Zr6BBi2 [P-62m] was studied in DFT-r2SCAN (remark: metallic, and in good metals electrons carry most of the heat), where its bulk-to-shear modulus ratio equals 1.77, its longitudinal sound velocity equals 4.88 km/s, its transverse sound velocity equals 2.77 km/s, its mean acoustic wave velocity equals 3.08 km/s, its Debye temperature (ΘD) equals 330 K and its minimum lattice contribution to the thermal conductivity equals 0.75 W/m·K. SrAg3Zn2 [Cmcm] was studied in DFT-r2SCAN (remark: metallic, and in good metals electrons carry most of the heat), where its bulk-to-shear modulus ratio equals 3.04, its longitudinal sound velocity equals 3.47 km/s, its transverse sound velocity equals 1.66 km/s, its mean acoustic wave velocity equals 1.86 km/s, its Debye temperature (ΘD) equals 201 K and its minimum lattice contribution to the thermal conductivity equals 0.50 W/m·K. K3SbS3 [P213] was studied in r2SCAN+rVV10, where its bulk-to-shear modulus ratio equals 1.80, its longitudinal sound velocity equals 3.54 km/s, its transverse sound velocity equals 2.00 km/s, its mean acoustic wave velocity equals 2.23 km/s, its Debye temperature (ΘD) equals 215 K and its minimum lattice contribution to the thermal conductivity equals 0.44 W/m·K. Within r2SCAN+rVV10, Y2ScSe4 [Imma] (remark: metallic, and in good metals electrons carry most of the heat) is found to have a bulk-to-shear modulus ratio of 1.47, a longitudinal sound velocity of 4.81 km/s, a transverse sound velocity of 2.87 km/s, a mean acoustic wave velocity of 3.17 km/s, a Debye temperature (ΘD) of 323 K and a minimum lattice contribution to the thermal conductivity of 0.69 W/m·K. Y4Rh2Zn5 [P2/m] was studied in DFT-r2SCAN (remark: metallic, and in good metals electrons carry most of the heat), where its bulk-to-shear modulus ratio equals 3.07, its longitudinal sound velocity equals 3.98 km/s, its transverse sound velocity equals 1.90 km/s, its mean acoustic wave velocity equals 2.14 km/s, its Debye temperature (ΘD) equals 231 K and its minimum lattice contribution to the thermal conductivity equals 0.57 W/m·K. inverse spinel magnesium gallate [Imma] was studied in DFT-r2SCAN, where its bulk-to-shear modulus ratio equals 1.94, its longitudinal sound velocity equals 7.87 km/s, its transverse sound velocity equals 4.35 km/s, its mean acoustic wave velocity equals 4.85 km/s, its Debye temperature (ΘD) equals 668 K and its minimum lattice contribution to the thermal conductivity equals 2.0 W/m·K. Within DFT-r2SCAN, Pt2SnGe2 [C2/m] (remark: metallic, and in good metals electrons carry most of the heat) is found to have a bulk-to-shear modulus ratio of 2.85, a longitudinal sound velocity of 3.99 km/s, a transverse sound velocity of 1.95 km/s, a mean acoustic wave velocity of 2.19 km/s, a Debye temperature (ΘD) of 245 K and a minimum lattice contribution to the thermal conductivity of 0.62 W/m·K. BiMg2ScO6 [R3] was studied in DFT-r2SCAN, where its bulk-to-shear modulus ratio equals 1.78, its longitudinal sound velocity equals 6.82 km/s, its transverse sound velocity equals 3.86 km/s, its mean acoustic wave velocity equals 4.29 km/s, its Debye temperature (ΘD) equals 566 K and its minimum lattice contribution to the thermal conductivity equals 1.6 W/m·K. LiB6O9F [Pna21] was studied in DFT-r2SCAN, where its bulk-to-shear modulus ratio equals 1.58, its longitudinal sound velocity equals 5.27 km/s, its transverse sound velocity equals 3.09 km/s, its mean acoustic wave velocity equals 3.43 km/s, its Debye temperature (ΘD) equals 468 K and its minimum lattice contribution to the thermal conductivity equals 1.3 W/m·K. Lu6WO12 [R-3] was studied in DFT-r2SCAN, where its bulk-to-shear modulus ratio equals 2.19, its longitudinal sound velocity equals 5.22 km/s, its transverse sound velocity equals 2.78 km/s, its mean acoustic wave velocity equals 3.11 km/s, its Debye temperature (ΘD) equals 396 K and its minimum lattice contribution to the thermal conductivity equals 1.1 W/m·K. Within DFT-r2SCAN, ScHfTaO6 [P42nm] is found to have a bulk-to-shear modulus ratio of 2.07, a longitudinal sound velocity of 6.86 km/s, a transverse sound velocity of 3.72 km/s, a mean acoustic wave velocity of 4.15 km/s, a Debye temperature (ΘD) of 538 K and a minimum lattice contribution to the thermal conductivity of 1.5 W/m·K. Within r2SCAN+U, Fe13O15 [P-1] is found to have a bulk-to-shear modulus ratio of 2.31, a longitudinal sound velocity of 6.69 km/s, a transverse sound velocity of 3.51 km/s, a mean acoustic wave velocity of 3.92 km/s, a Debye temperature (ΘD) of 532 K and a minimum lattice contribution to the thermal conductivity of 1.6 W/m·K.